First-principles data

Compound	Case	Functional	Remark	Reaction barrier referenced to the separately adsorbed reactants [eV]
elementary step RhCl(CO)2* + B* ⟶ Rh(CO)2* + BCl* on B-precovered Rh(211) at 10.3 B per nm²	periodic surface cell of 1.07 square nanometres	r2SCAN+rVV10//rev-vdW-DF2	the same calculation in rev-vdW-DF2 missed its lab check on clean surfaces' barriers; it may split as it lands; the surface itself rearranges; the slab's lower magnetic state isn't used	1.11
reaction Ir(MeCp)(cod)* + O* → Ir(cyclo[CCH2CH2CHCHCH2CH2CH])(MeCp)* + OH* on Ir(211) precovered with 7.7 O per nm²	1.82 nm² cell, cod: 1,5-cyclooctadiene	r2SCAN+rVV10//rev-vdW-DF2	the same calculation in rev-vdW-DF2 missed its lab check on clean surfaces' barriers; an adsorbed state may be short-lived	1.47